Calculated properties

Task: estimate the DFT-r2SCAN result for a neutral Al-on-Pt antisite in Y4PtAl3 (space group Pmm2) (32-atom cell).
Answer: mean outward relaxation of the nearest neighbours around the defect 0.090 Å and largest host-atom relaxation distance 0.141 Å

Q: What does DFT-PBEsol give for a neutral cobalt vacancy (next to 8 Co and 4 Ti) in AlCo6Ti (space group P4/mmm, no. 123) (32-atom host supercell)?
A: The mean outward relaxation of the nearest neighbours around the defect is -0.016 Å and the largest host-atom relaxation distance is 0.098 Å.

Task: estimate the DFT-r2SCAN result for a neutral yttrium vacancy in Ga2Zn6Y (space group P4/mmm, no. 123) (36-atom host supercell).
Answer: mean outward relaxation of the nearest neighbours around the defect -0.019 Å and largest host-atom relaxation distance 0.035 Å

Task: estimate the rVV10 result for a neutral gold antisite on the gallium site (next to 1 Au and 4 Te) in GaAuTe2 (space group P1, no. 1) (32-atom host supercell).
Answer: mean outward relaxation of the nearest neighbours around the defect 0.023 Å and largest host-atom relaxation distance 0.224 Å

Q: What does DFT-HSE06 give for a neutral aluminum vacancy in SnAl2O5 (space group Cmcm, no. 63) (48-atom host supercell)?
A: The mean outward relaxation of the nearest neighbours around the defect is 0.178 Å and the largest host-atom relaxation distance is 0.330 Å.

Task: estimate the DFT-r2SCAN result for a neutral gallium vacancy (site 2 of 2) in AlGa3Sb4 (space group C2221, no. 20) (32-atom host supercell).
Answer: mean outward relaxation of the nearest neighbours around the defect -0.255 Å and largest host-atom relaxation distance 0.276 Å

Q: What does DFT-r2SCAN give for a neutral gold antisite on the tantalum site in CuAu2Ta (space group P4/mmm, no. 123) (32-atom host supercell)?
A: The mean outward relaxation of the nearest neighbours around the defect is 0.021 Å and the largest host-atom relaxation distance is 0.038 Å.

Q: What does DFT-r2SCAN give for a neutral aluminum antisite on the gallium site (site 2 of 4) in Al4Ga4P7As (space group P1, no. 1) (32-atom host supercell)?
A: The mean outward relaxation of the nearest neighbours around the defect is 0.002 Å and the largest host-atom relaxation distance is 0.005 Å.

Q: What does DFT-r2SCAN give for a neutral Ni vacancy (site 2 of 5) in Co3Ni5 (space group Pmm2) (32-atom cell)?
A: The mean outward relaxation of the nearest neighbours around the defect is -0.023 Å and the largest host-atom relaxation distance is 0.038 Å.

Task: estimate the DFT-r2SCAN result for a neutral gold vacancy (next to 3 Au) in GaAu3Sr2 (space group Pmm2, no. 25) (24-atom host supercell).
Answer: mean outward relaxation of the nearest neighbours around the defect -0.006 Å and largest host-atom relaxation distance 0.036 Å

Task: estimate the r2SCAN+D3(BJ) result for a neutral sulfur antisite on the selenium site (site 3 of 4) in Ti2Hf3S2Se8 (space group C2/m, no. 12) (45-atom host supercell).
Answer: mean outward relaxation of the nearest neighbours around the defect -0.026 Å and largest host-atom relaxation distance 0.034 Å

Task: estimate the DFT-r2SCAN result for a neutral tellurium antisite on the yttrium site in ZrIn3Y3Te8 (space group R-3m, no. 166) (30-atom host supercell).
Answer: mean outward relaxation of the nearest neighbours around the defect 0.156 Å and largest host-atom relaxation distance 0.777 Å

Task: estimate the DFT-r2SCAN result for a neutral phosphorus antisite on the aluminum site in AlGa3P2Sb2 (space group P3m1, no. 156) (32-atom host supercell).
Answer: mean outward relaxation of the nearest neighbours around the defect 0.016 Å and largest host-atom relaxation distance 0.115 Å

Task: estimate the DFT-r2SCAN result for a neutral gallium vacancy (next to 2 As and 2 P) in Al2Ga2PAs3 (space group Pmm2, no. 25) (32-atom host supercell).
Answer: mean outward relaxation of the nearest neighbours around the defect -0.043 Å and largest host-atom relaxation distance 0.096 Å

Task: estimate the DFT-r2SCAN result for a neutral yttrium vacancy in Zr3YN4 (space group Pm-3m, no. 221) (32-atom host supercell).
Answer: mean outward relaxation of the nearest neighbours around the defect 0.024 Å and largest host-atom relaxation distance 0.086 Å

Task: estimate the DFT-r2SCAN result for a neutral carbon vacancy in Y8C3NS4 (space group R-3m, no. 166) (32-atom host supercell).
Answer: mean outward relaxation of the nearest neighbours around the defect 0.101 Å and largest host-atom relaxation distance 0.108 Å

Task: estimate the DFT-r2SCAN result for a neutral iridium antisite on the zirconium site in Al3NiCoIrZr3 (space group P3, no. 143) (27-atom host supercell).
Answer: mean outward relaxation of the nearest neighbours around the defect -0.104 Å and largest host-atom relaxation distance 0.501 Å

Q: What does DFT-r2SCAN give for a neutral gold vacancy in AlAu2Ti5 (space group I4/mmm, no. 139) (32-atom host supercell)?
A: The mean outward relaxation of the nearest neighbours around the defect is -0.039 Å and the largest host-atom relaxation distance is 0.072 Å.

Q: What does DFT-r2SCAN give for a neutral arsenic vacancy (site 4 of 5) in Ga3In4P2As5 (space group R3m, no. 160) (42-atom host supercell)?
A: The mean outward relaxation of the nearest neighbours around the defect is -0.266 Å and the largest host-atom relaxation distance is 0.471 Å.

Task: estimate the DFT-r2SCAN result for a neutral Ag vacancy in AgInGeSe4 (space group I-4) (35-atom cell).
Answer: mean outward relaxation of the nearest neighbours around the defect -0.157 Å and largest host-atom relaxation distance 0.173 Å

Q: What does DFT-r2SCAN give for a neutral antimony vacancy in Ti2SbS (space group R3m, no. 160) (52-atom host supercell)?
A: The mean outward relaxation of the nearest neighbours around the defect is 0.094 Å and the largest host-atom relaxation distance is 0.213 Å.

Q: What does DFT-r2SCAN give for a neutral germanium vacancy in Al2Ni9Ge (space group P4/mmm, no. 123) (48-atom host supercell)?
A: The mean outward relaxation of the nearest neighbours around the defect is -0.036 Å and the largest host-atom relaxation distance is 0.040 Å.

Task: estimate the DFT-r2SCAN result for a neutral calcium vacancy in Sn3La3Ca2 (space group P63/mcm, no. 193) (32-atom host supercell).
Answer: mean outward relaxation of the nearest neighbours around the defect 0.107 Å and largest host-atom relaxation distance 0.332 Å

Task: estimate the DFT-r2SCAN result for a neutral nickel vacancy (next to 10 Ni) in Ni11HfP (space group C2/m, no. 12) (26-atom host supercell).
Answer: mean outward relaxation of the nearest neighbours around the defect -0.073 Å and largest host-atom relaxation distance 0.161 Å